Relaxed structures from a DFT study of these cases:
- N on Si's site with added H near the interface of Si3N4 on Si(001)
- N on Si's site near the interface of Si3N4 on Si(001)

They can include metastable forms and reference structures, such as a clean host or a free molecule. Learned potentials proposed many of the starting structures, and made any amorphous part.

A periodic cell (H18N73Si162, charge -1), relaxed in HSE06:
253
Lattice="11.5491 0 0 0 11.5491 0 0.5542 0.4135 28.1478" pbc="T T T"
N 6.852 3.522 0.037
Si 6.558 8.934 0.021
N 11.4 5.016 0.114
N 6.544 10.619 0.118
H 0.061 5.995 0.259
N 4.032 3.963 0.448
N 4.15 0.227 0.556
Si 9.71 0.438 0.798
Si 9.739 8.457 0.927
Si 9.921 4.536 0.99
Si 2.483 3.473 1.136
Si 5.627 3.797 1.211
Si 2.546 11.522 1.224
Si 2.837 7.709 1.362
Si 5.634 11.401 1.399
Si 5.232 7.819 1.562
Si 9.975 2.341 2.224
Si 2.141 5.648 2.37
Si 9.788 6.374 2.38
Si 5.899 5.79 2.526
Si 9.659 10.172 2.476
Si 5.99 1.901 2.57
Si 2.187 9.634 2.587
Si 2.283 1.803 2.697
Si 5.731 9.668 2.932
Si 8.044 2.124 3.725
Si 0.198 6.023 3.724
Si 0.218 2.117 3.795
Si 7.897 6.018 3.788
Si 0.122 9.849 3.784
Si 3.987 5.742 3.911
Si 7.851 9.811 3.954
Si 4.158 1.903 4.064
Si 3.864 9.708 4.236
Si 7.963 4.033 5.129
Si 0.212 4.066 5.131
Si 0.192 0.192 5.212
Si 7.923 0.231 5.235
Si 0.195 7.89 5.17
Si 4.081 3.893 5.325
Si 3.978 7.67 5.342
Si 7.878 7.851 5.261
Si 4.031 0.094 5.509
Si 9.861 3.995 6.54
Si 9.837 0.138 6.624
Si 2.098 3.981 6.589
Si 6.065 3.979 6.583
Si 2.054 7.799 6.646
Si 5.963 7.792 6.633
Si 9.836 7.81 6.585
Si 6.043 0.141 6.699
Si 2.044 0.16 6.713
Si 2.082 2.104 8.024
Si 6.018 2.093 8.01
Si 9.848 2.095 7.965
Si 2.104 5.875 7.993
Si 6.032 5.871 7.99
Si 9.859 5.879 7.959
Si 2.107 9.722 8.004
Si 6.007 9.716 8.003
Si 9.841 9.725 7.98
Si 4.056 2.087 9.339
Si 4.074 5.861 9.312
Si 4.06 9.716 9.343
Si 0.186 2.083 9.396
Si 7.939 2.088 9.369
Si 0.207 5.853 9.369
Si 7.957 5.877 9.36
Si 0.206 9.693 9.382
Si 7.921 9.699 9.373
Si 4.037 3.987 10.748
Si 4.115 7.754 10.697
Si 0.232 11.656 10.684
Si 4.063 11.671 10.651
Si 7.928 11.674 10.674
Si 0.218 3.988 10.799
Si 7.898 3.994 10.786
Si 0.244 7.749 10.757
Si 7.965 7.772 10.761
Si 2.166 11.654 12.037
Si 5.984 11.678 12.005
Si 9.86 11.656 12.02
Si 5.933 4.006 12.149
Si 9.838 3.974 12.136
Si 2.211 7.681 12.081
Si 6.021 7.719 12.109
Si 2.151 3.943 12.185
Si 9.891 7.798 12.158
Si 2.333 9.665 13.282
Si 6.114 9.723 13.305
Si 5.886 2.022 13.412
Si 9.89 1.994 13.39
Si 2.119 1.971 13.49
Si 9.991 9.783 13.464
Si 2.206 5.844 13.63
Si 9.749 5.885 13.555
Si 5.849 5.873 13.653
Si 7.897 1.964 14.585
Si 4.251 9.626 14.659
Si 8.01 9.716 14.71
Si 0.513 9.766 14.724
Si 11.745 1.862 14.829
Si 4.016 1.999 14.902
Si 11.728 5.803 14.869
Si 7.814 5.812 14.97
Si 3.989 5.926 15.281
N 1.158 10.916 15.816
Si 11.436 7.84 15.915
Si 11.627 3.786 16.045
Si 8.025 11.678 15.994
Si 7.85 3.696 16.123
Si 4.257 11.53 16.073
Si 7.762 7.87 16.157
Si 3.943 3.695 16.606
Si 3.852 8.152 16.603
Si 2.455 10.262 16.883
Si 0.528 0.399 17.151
H 9.742 9.78 17.242
Si 9.775 3.131 17.341
Si 9.69 8.283 17.412
Si 6.188 11.64 17.425
Si 9.758 0.651 17.467
Si 5.982 8.552 17.576
Si 6.135 3.177 17.671
Si 1.662 3.34 17.678
H 0.755 7.856 18.038
N 3.357 7.383 18.181
N 1.43 10.768 18.174
N 1.054 1.781 18.285
N 6.268 10.129 18.28
N 6.296 1.523 18.477
N 9.789 4.042 18.893
N 1.302 4.58 18.894
N 5.966 7.381 18.871
N 6.65 4.291 18.967
Si 1.908 7.716 18.968
H 7.025 10.093 18.973
H 6.829 6.996 19.219
N 4.075 5.096 19.415
Si 4.458 6.789 19.368
Si 9.875 11.118 19.589
Si 8.22 4.06 19.69
Si 11.327 4.317 19.746
Si 9.801 8.694 19.754
N 11.095 9.836 19.84
Si 1.208 10.317 19.777
Si 0.629 1.439 20.005
Si 2.451 5.1 20.108
N 2.244 9.049 20.071
Si 6.417 1.69 20.224
Si 5.374 4.285 20.199
N 8.661 10.025 20.188
N 1.779 6.673 20.338
N 10.569 0.876 20.394
H 9.916 1.65 20.482
N 7.827 2.615 20.647
N 0.449 2.985 20.64
N 5.101 2.704 20.707
N 1.542 11.687 20.811
H 3.915 10.262 20.926
N 9.174 7.727 21.048
N 8.375 5.043 21.117
N 4.198 7.204 21.128
H 6.029 8.668 21.115
N 10.971 5.145 21.272
Si 2.638 7.899 21.267
N 6.004 0.592 21.535
N 2.931 4.585 21.738
N 5.723 5.091 21.693
H 6.508 5.728 21.685
Si 9.573 6.147 21.718
Si 8.252 9.184 21.66
N 6.534 9.226 21.8
N 3.948 10.521 21.913
Si 11.231 3.546 22.032
Si 8.282 3.59 22.018
Si 4.888 1.823 22.166
Si 4.231 5.777 22.169
Si 2.612 11.621 22.196
N 3.167 1.699 22.341
Si 5.659 10.623 22.31
N 9.781 2.83 22.408
H 11.449 8.814 22.43
Si 2.475 3.235 22.753
H 10.969 11.645 22.798
N 2.307 8.223 22.864
N 11.229 7.977 22.956
N 0.811 3.112 23.197
N 8.912 9.532 23.264
N 9.282 6.399 23.456
N 7.97 3.801 23.734
N 5.43 2.053 23.824
Si 1.089 7.499 23.772
Si 9.784 8.077 23.825
N 2.063 10.951 23.754
N 10.855 11.547 23.807
N 8.217 0.965 23.88
Si 9.11 2.431 23.92
N 4.186 6.036 23.89
N 6.038 10.858 24.015
N 1.358 5.873 24.052
Si 2.632 9.341 24.137
H 4.365 7.952 24.203
Si 9.203 11.088 24.186
N 3.084 3.608 24.302
Si 6.579 0.908 24.456
Si 8.372 5.313 24.501
H 0.582 5.387 24.49
N 4.243 8.886 24.587
Si 2.809 5.27 24.722
Si 0.773 11.596 24.749
Si 11.996 2.805 24.817
N 7.027 6.298 24.892
Si 4.433 2.833 25.036
Si 5.457 5.686 24.991
N 10.294 2.546 25.073
N 1.384 8.516 25.153
Si 5.506 9.788 25.256
N 1.282 1.535 25.523
N 10.103 8.416 25.53
N 5.198 4.181 25.76
N 11.947 4.146 25.88
N 8.797 10.841 25.863
N 9.101 4.885 26.033
N 11.896 10.746 26.118
N 6.569 1.02 26.201
Si 11.677 9.066 26.18
N 3.912 1.758 26.293
Si 10.319 3.748 26.255
N 6.972 8.838 26.279
Si 8.818 9.226 26.341
Si 6.756 7.077 26.442
N 2.795 5.372 26.471
N 5.166 6.555 26.549
N 4.727 10.587 26.511
Si 2.297 1.738 26.929
H 3.977 10.072 26.949
Si 5.021 0.648 26.981
Si 7.989 11.933 27.04
Si 4.423 5.091 27.052
Si 1.413 4.597 27.152
H 10.3 3.254 27.635
Si 8.568 5.079 27.694
N 7.764 6.575 27.698
Si 11.996 11.076 27.799
N 9.024 1.315 27.917
N 2.059 3.203 27.927
N 8.845 8.985 28.047
N 11.614 9.246 27.965
N 2.029 11.9 27.985
H 7.75 2.971 28.134
H 8.362 7.307 28.07
H 3.006 8.293 28.081

A periodic cell (H18N73Si162, charge -2, net moment 1 μB), relaxed in HSE06:
253
Lattice="11.5491 0 0 0 11.5491 0 0.5542 0.4135 28.1478" pbc="T T T"
N 6.856 3.524 0.037
Si 6.562 8.934 0.018
N 11.403 5.015 0.114
N 6.548 10.619 0.118
H 0.066 5.993 0.264
N 4.036 3.961 0.449
N 4.153 0.227 0.557
Si 9.712 0.438 0.799
Si 9.742 8.459 0.927
Si 9.923 4.537 0.99
Si 2.485 3.472 1.136
Si 5.631 3.797 1.212
Si 2.547 11.521 1.224
Si 2.838 7.708 1.359
Si 5.636 11.399 1.399
Si 5.233 7.818 1.558
Si 9.975 2.34 2.225
Si 2.141 5.648 2.369
Si 9.789 6.373 2.38
Si 5.899 5.79 2.526
Si 9.659 10.171 2.477
Si 5.991 1.9 2.571
Si 2.187 9.632 2.584
Si 2.283 1.802 2.696
Si 5.731 9.666 2.931
Si 8.043 2.122 3.727
Si 0.198 6.022 3.725
Si 0.218 2.114 3.796
Si 7.896 6.017 3.789
Si 0.122 9.847 3.784
Si 3.986 5.742 3.911
Si 7.849 9.808 3.955
Si 4.158 1.901 4.064
Si 3.861 9.704 4.234
Si 7.961 4.031 5.129
Si 0.21 4.064 5.133
Si 0.19 0.189 5.213
Si 7.92 0.228 5.236
Si 0.193 7.888 5.173
Si 4.078 3.892 5.324
Si 3.976 7.668 5.344
Si 7.876 7.849 5.265
Si 4.026 0.089 5.506
Si 9.858 3.992 6.541
Si 9.834 0.134 6.625
Si 2.095 3.978 6.592
Si 6.061 3.976 6.582
Si 5.959 7.789 6.637
Si 9.834 7.808 6.588
Si 6.037 0.135 6.696
Si 2.041 0.156 6.715
Si 2.051 7.796 6.65
Si 2.076 2.1 8.026
Si 6.006 2.086 8.003
Si 9.841 2.092 7.965
Si 2.1 5.872 7.998
Si 6.029 5.866 7.993
Si 9.856 5.875 7.962
Si 2.102 9.721 8.01
Si 6.003 9.714 8.007
Si 9.837 9.723 7.985
Si 4.05 2.082 9.341
Si 4.071 5.854 9.316
Si 4.056 9.714 9.349
Si 7.922 2.079 9.357
Si 11.728 2.079 9.398
Si 0.202 5.849 9.374
Si 7.954 5.872 9.365
Si 0.202 9.69 9.389
Si 7.918 9.698 9.38
Si 4.111 7.748 10.699
Si 0.222 11.655 10.69
Si 4.055 11.669 10.66
Si 7.924 11.678 10.676
Si 4.025 3.98 10.754
Si 7.884 3.976 10.775
Si 11.754 3.981 10.802
Si 0.237 7.745 10.764
Si 7.965 7.77 10.766
Si 2.156 11.646 12.047
Si 5.981 11.674 12.009
Si 9.851 11.654 12.031
Si 9.813 3.957 12.125
Si 2.21 7.67 12.082
Si 6.018 7.718 12.111
Si 2.138 3.935 12.192
Si 5.925 4.005 12.151
Si 9.885 7.797 12.168
Si 2.319 9.653 13.284
Si 6.114 9.72 13.313
Si 5.886 2.021 13.415
Si 9.907 1.992 13.41
Si 2.106 1.964 13.503
Si 9.739 5.856 13.528
Si 10.003 9.791 13.468
Si 2.179 5.834 13.635
Si 5.837 5.875 13.661
Si 7.901 1.963 14.588
Si 4.242 9.615 14.653
Si 0.501 9.73 14.727
Si 8.017 9.711 14.711
Si 11.679 5.83 14.838
Si 11.754 1.87 14.883
Si 4.014 1.994 14.902
Si 7.813 5.819 14.962
Si 3.969 5.935 15.286
N 1.179 10.895 15.798
Si 11.63 3.836 16.033
Si 11.598 7.816 15.994
Si 8.027 11.675 15.995
Si 7.855 3.701 16.12
Si 4.254 11.522 16.066
Si 7.772 7.871 16.172
Si 3.938 3.697 16.601
Si 3.814 8.159 16.623
Si 2.447 10.256 16.879
Si 0.531 0.415 17.103
H 9.771 9.769 17.233
Si 9.789 3.134 17.331
Si 9.74 8.265 17.365
Si 6.185 11.639 17.417
Si 9.766 0.645 17.463
Si 5.966 8.551 17.555
Si 6.136 3.18 17.663
Si 1.654 3.358 17.669
N 3.321 7.384 18.204
H 0.67 7.847 18.201
N 1.437 10.784 18.169
N 1.05 1.797 18.277
N 6.257 10.127 18.273
N 6.294 1.524 18.475
N 9.796 4.042 18.893
N 1.308 4.595 18.903
N 5.95 7.383 18.859
H 7.028 10.084 18.95
N 6.654 4.293 18.966
Si 1.878 7.707 19.018
H 6.814 6.968 19.172
N 4.079 5.101 19.43
Si 4.446 6.796 19.368
Si 9.88 11.122 19.582
Si 8.226 4.061 19.683
Si 11.333 4.322 19.743
Si 9.812 8.691 19.717
N 11.098 9.848 19.845
Si 1.212 10.322 19.769
Si 0.633 1.446 19.989
Si 2.456 5.1 20.123
N 2.24 9.053 20.106
Si 6.421 1.692 20.217
Si 5.381 4.288 20.199
N 8.664 10.025 20.174
N 10.572 0.884 20.388
N 1.797 6.665 20.395
H 9.921 1.661 20.454
N 7.829 2.619 20.646
N 0.456 2.989 20.64
N 5.106 2.706 20.709
N 1.548 11.696 20.808
H 3.91 10.24 20.939
N 9.191 7.734 21.041
N 8.38 5.047 21.112
N 4.22 7.211 21.142
H 6.041 8.671 21.113
N 10.974 5.147 21.274
Si 2.658 7.902 21.288
N 6.011 0.596 21.536
Si 8.267 9.187 21.641
N 2.946 4.576 21.75
N 5.737 5.086 21.7
H 6.513 5.734 21.678
Si 9.577 6.153 21.707
N 6.546 9.229 21.799
N 3.955 10.521 21.919
Si 11.236 3.548 22.027
Si 8.285 3.596 22.012
Si 4.894 1.825 22.164
Si 4.244 5.775 22.17
Si 2.614 11.621 22.189
N 3.175 1.696 22.349
Si 5.668 10.624 22.304
N 9.785 2.836 22.409
H 11.459 8.8 22.404
Si 2.481 3.231 22.756
H 10.975 11.647 22.795
N 2.327 8.223 22.886
N 11.243 7.985 22.963
N 0.815 3.115 23.198
N 8.919 9.538 23.258
N 9.285 6.406 23.451
N 7.974 3.807 23.732
N 5.435 2.056 23.826
Si 1.099 7.504 23.779
Si 9.79 8.084 23.816
N 2.067 10.953 23.757
N 10.858 11.553 23.804
N 8.221 0.969 23.881
Si 9.114 2.436 23.916
N 4.194 6.033 23.894
N 6.045 10.86 24.014
N 1.364 5.878 24.059
Si 2.64 9.346 24.147
H 4.373 7.958 24.203
Si 9.207 11.089 24.179
N 3.084 3.606 24.311
Si 6.583 0.911 24.454
Si 8.379 5.319 24.494
H 0.585 5.388 24.485
N 4.25 8.886 24.601
Si 2.814 5.27 24.722
Si 0.775 11.598 24.747
Si 11.999 2.806 24.816
N 7.032 6.299 24.895
Si 4.437 2.833 25.037
Si 5.463 5.683 24.993
N 10.296 2.548 25.072
N 1.392 8.519 25.166
Si 5.515 9.792 25.255
N 1.283 1.536 25.525
N 10.107 8.418 25.527
N 5.204 4.179 25.764
N 11.95 4.146 25.882
N 8.8 10.843 25.86
N 9.106 4.89 26.031
N 11.894 10.75 26.118
N 6.572 1.022 26.201
Si 11.679 9.069 26.18
N 3.916 1.758 26.294
Si 10.322 3.751 26.252
N 6.978 8.839 26.279
Si 8.822 9.228 26.337
Si 6.761 7.077 26.442
N 2.8 5.372 26.474
N 4.736 10.588 26.513
N 5.172 6.552 26.554
Si 2.3 1.738 26.928
H 3.986 10.072 26.948
Si 5.025 0.649 26.982
Si 7.993 11.933 27.037
Si 4.428 5.089 27.053
Si 1.417 4.597 27.151
H 10.298 3.256 27.633
Si 8.572 5.08 27.691
N 7.769 6.577 27.699
Si 11.998 11.078 27.798
N 9.026 1.314 27.917
N 2.062 3.203 27.927
N 8.849 8.987 28.044
N 11.616 9.249 27.965
N 2.032 11.9 27.983
H 7.754 2.973 28.133
H 8.369 7.308 28.069
H 3.006 8.291 28.077

A periodic cell (H18N73Si162, charge -3), relaxed in HSE06:
253
Lattice="11.5491 0 0 0 11.5491 0 0.5542 0.4135 28.1478" pbc="T T T"
N 6.862 3.527 0.034
Si 6.567 8.935 0.011
N 11.408 5.015 0.11
N 6.553 10.62 0.114
H 0.076 5.99 0.265
N 4.04 3.96 0.448
N 4.157 0.225 0.555
Si 9.716 0.439 0.795
Si 9.744 8.461 0.922
Si 9.926 4.539 0.985
Si 2.488 3.473 1.134
Si 5.636 3.799 1.21
Si 2.551 11.522 1.221
Si 2.842 7.711 1.357
Si 5.642 11.4 1.397
Si 5.237 7.821 1.554
Si 9.977 2.342 2.222
Si 2.144 5.651 2.367
Si 9.791 6.375 2.376
Si 5.902 5.793 2.523
Si 9.661 10.172 2.474
Si 5.994 1.902 2.569
Si 2.189 9.634 2.583
Si 2.285 1.804 2.694
Si 5.734 9.667 2.929
Si 8.045 2.125 3.726
Si 0.2 6.026 3.723
Si 0.219 2.118 3.794
Si 7.898 6.021 3.787
Si 0.124 9.851 3.784
Si 3.988 5.746 3.91
Si 7.851 9.812 3.954
Si 4.159 1.905 4.062
Si 3.864 9.707 4.233
Si 7.961 4.035 5.128
Si 0.21 4.068 5.132
Si 0.189 0.193 5.214
Si 7.92 0.231 5.236
Si 0.193 7.891 5.173
Si 4.078 3.897 5.324
Si 3.977 7.672 5.345
Si 7.877 7.852 5.265
Si 4.026 0.093 5.505
Si 9.857 3.998 6.541
Si 9.833 0.14 6.626
Si 2.095 3.982 6.593
Si 6.061 3.981 6.582
Si 5.96 7.793 6.64
Si 9.834 7.812 6.59
Si 6.035 0.14 6.697
Si 2.041 0.161 6.716
Si 2.051 7.801 6.652
Si 2.072 2.105 8.03
Si 6.002 2.092 8.003
Si 9.836 2.098 7.966
Si 2.098 5.876 8.001
Si 6.03 5.87 7.996
Si 9.855 5.88 7.965
Si 2.1 9.726 8.013
Si 6.002 9.72 8.01
Si 9.836 9.728 7.987
Si 4.048 2.089 9.345
Si 4.07 5.86 9.319
Si 7.917 2.087 9.36
Si 11.722 2.085 9.4
Si 0.2 5.855 9.379
Si 7.953 5.878 9.37
Si 0.2 9.695 9.394
Si 4.054 9.72 9.353
Si 7.916 9.706 9.383
Si 4.106 7.754 10.703
Si 0.215 11.661 10.694
Si 4.049 11.676 10.666
Si 7.921 11.687 10.681
Si 4.021 3.987 10.76
Si 7.883 3.982 10.781
Si 11.748 3.986 10.807
Si 0.234 7.75 10.771
Si 7.963 7.778 10.771
Si 5.977 11.678 12.014
Si 9.846 11.653 12.04
Si 9.81 3.967 12.136
Si 2.208 7.675 12.089
Si 6.013 7.726 12.115
Si 2.148 11.647 12.051
Si 2.132 3.945 12.198
Si 5.922 4.019 12.158
Si 9.879 7.805 12.175
Si 2.292 9.66 13.29
Si 6.099 9.727 13.322
Si 5.886 2.03 13.415
Si 9.911 1.997 13.416
Si 2.101 1.969 13.503
Si 9.745 5.865 13.538
Si 10.008 9.796 13.48
Si 2.148 5.84 13.646
Si 5.826 5.89 13.673
Si 7.9 1.968 14.588
Si 4.219 9.61 14.654
Si 8.011 9.709 14.709
Si 0.481 9.669 14.753
Si 11.758 1.887 14.899
Si 4.012 1.993 14.9
Si 11.66 5.923 14.87
Si 7.81 5.839 14.962
Si 3.943 5.951 15.295
N 1.178 10.882 15.79
Si 11.632 3.881 16.011
Si 8.023 11.675 15.992
Si 7.859 3.713 16.115
Si 4.237 11.524 16.065
Si 0.362 7.813 16.179
Si 7.801 7.882 16.195
Si 3.931 3.7 16.593
Si 3.739 8.162 16.656
Si 2.435 10.238 16.876
Si 0.536 0.409 17.088
H 9.826 9.772 17.182
Si 9.803 3.14 17.315
Si 9.841 8.264 17.294
Si 6.174 11.635 17.407
Si 9.77 0.648 17.451
Si 5.936 8.545 17.533
Si 6.136 3.18 17.653
Si 1.645 3.363 17.656
N 3.237 7.38 18.234
N 1.442 10.783 18.172
N 1.049 1.799 18.27
N 6.234 10.122 18.261
N 6.293 1.523 18.471
H 0.38 7.662 18.624
N 5.91 7.377 18.838
N 9.806 4.039 18.889
N 1.319 4.595 18.907
H 7.015 10.071 18.926
N 6.661 4.291 18.961
H 6.767 6.939 19.135
Si 1.771 7.636 19.068
N 4.084 5.097 19.437
Si 4.407 6.803 19.364
Si 9.87 11.132 19.573
Si 8.235 4.059 19.671
Si 11.341 4.323 19.738
Si 9.82 8.688 19.663
N 11.082 9.873 19.843
Si 1.199 10.313 19.765
Si 0.633 1.444 19.978
Si 2.47 5.068 20.14
N 2.174 9.012 20.13
Si 6.427 1.691 20.207
Si 5.394 4.29 20.194
N 8.654 10.028 20.152
N 10.568 0.895 20.381
H 9.924 1.678 20.43
N 1.831 6.612 20.467
N 7.835 2.618 20.642
N 0.467 2.988 20.639
N 5.116 2.707 20.709
N 1.548 11.692 20.805
H 3.912 10.219 20.934
N 9.205 7.74 21.022
N 8.386 5.048 21.101
H 6.04 8.651 21.13
N 4.24 7.215 21.152
N 10.977 5.144 21.272
Si 2.668 7.885 21.299
N 6.017 0.594 21.533
Si 8.278 9.188 21.613
N 5.756 5.083 21.701
H 6.519 5.746 21.662
Si 9.582 6.159 21.688
N 2.978 4.545 21.761
N 6.556 9.224 21.797
N 3.96 10.51 21.911
Si 11.243 3.548 22.021
Si 8.291 3.6 22.003
Si 4.901 1.824 22.158
Si 4.26 5.769 22.165
Si 2.617 11.611 22.177
Si 5.675 10.619 22.291
N 3.184 1.683 22.355
N 9.79 2.841 22.407
H 11.47 8.777 22.366
Si 2.491 3.216 22.763
H 10.984 11.646 22.788
N 2.346 8.215 22.9
N 11.256 7.987 22.962
N 0.821 3.11 23.197
N 8.927 9.543 23.244
N 9.285 6.413 23.438
N 7.979 3.811 23.727
N 5.441 2.058 23.825
Si 1.109 7.503 23.778
Si 9.796 8.09 23.799
N 2.074 10.947 23.756
N 10.865 11.556 23.799
N 8.226 0.97 23.877
Si 9.117 2.439 23.909
N 4.202 6.022 23.894
N 6.048 10.86 24.008
N 1.371 5.875 24.058
H 4.382 7.96 24.199
Si 2.647 9.342 24.151
Si 9.212 11.089 24.167
N 3.084 3.596 24.323
Si 6.588 0.91 24.447
Si 8.386 5.325 24.482
H 0.589 5.381 24.472
N 4.257 8.882 24.61
Si 2.821 5.264 24.717
Si 0.781 11.594 24.741
Si 12.002 2.803 24.812
N 7.037 6.298 24.893
Si 4.444 2.83 25.037
Si 5.47 5.678 24.991
N 10.298 2.547 25.07
N 1.397 8.514 25.172
Si 5.522 9.793 25.249
N 1.285 1.532 25.524
N 10.11 8.418 25.518
N 5.211 4.175 25.766
N 11.954 4.141 25.881
N 8.805 10.843 25.851
N 9.112 4.895 26.024
N 11.896 10.749 26.113
N 6.577 1.02 26.197
Si 10.324 3.752 26.246
Si 11.681 9.068 26.174
N 3.921 1.753 26.294
N 6.983 8.839 26.275
Si 8.828 9.228 26.328
Si 6.766 7.077 26.438
N 2.806 5.371 26.472
N 4.745 10.586 26.513
N 5.179 6.549 26.554
Si 2.304 1.736 26.923
H 3.994 10.068 26.944
Si 5.032 0.646 26.979
Si 7.999 11.932 27.03
Si 1.422 4.596 27.147
Si 4.433 5.088 27.051
H 10.294 3.259 27.627
Si 8.578 5.083 27.684
N 7.775 6.579 27.696
Si 12.001 11.077 27.793
N 9.031 1.313 27.912
N 2.067 3.201 27.923
N 8.854 8.988 28.037
N 11.618 9.25 27.962
N 2.036 11.898 27.981
H 7.758 2.975 28.129
H 8.376 7.31 28.063
H 3.01 8.295 28.075
